Calculated properties

β-SiC, carbon vacancies, defect charge +2, concentration 1e20 cm⁻³, carrier-phonon scattering not included by PBEsol (partly with r2SCAN force constants) + T-matrix and Boltzmann transport (remark: the same calculation in r2SCAN missed its lab check on dopants that give free carriers; the defect's scattering is probably a little low; may not be converged in the phonon mesh; from a small supercell, whose images affect the defect strongly; a lower structure may have been missed; this charge state may not be the stable one) -> lattice thermal conductivity κ<sub>L</sub> at 200 K 309 W/m·K, lattice thermal conductivity κ<sub>L</sub> at 400 K 162 W/m·K, lattice thermal conductivity κ<sub>L</sub> at 600 K 114 W/m·K